When I loss from TaI$_{5}$* to give TaI$_{4}$* and I* on the Si-terminated (10-12) facet of TaSi$_{2}$ already carrying 7.9 Cl adatoms per nm² (1.53 nm² cell) is calculated with harmonic transition-state theory on optB88-vdW//rev-vdW-DF2 (remark: the same calculation in rev-vdW-DF2 missed its lab check on clean surfaces' barriers; the surface itself rearranges; counts from the reactant's rearranged layer; the top may be too high, as its layer is in a higher form than the reactant's; may include a further rebuilding of the surface; any barrier to entering the layer is left out; only an estimate, as no saddle converged; may be too fast, as any rise to the separated fragments isn't counted), the log₁₀ of the reaction probability per gas-surface collision at 300 °C, without blocking by the layer is -6.1.
When the etch step (*N)2(*NH)SiF + Cl(g) → (*N)2SiClF + *NH• (Cl• breaking the Si-N back bond (to *NH), from the Si side) on β-Si3N4(0001) with 6.0 F and 6.0 NH per nm² (1.50 nm² cell) is calculated with HSE06-D3(BJ)//r²SCAN+rVV10 with a ωB97M-V cluster correction (remark: not checked against measurements; the gas has taken charge in one state, which semilocal DFT tends to put too low; without the halogen atom's spin-orbit coupling), the initial-state adsorption energy E$_{ads}$ (negative values indicate binding) is 0.01 eV.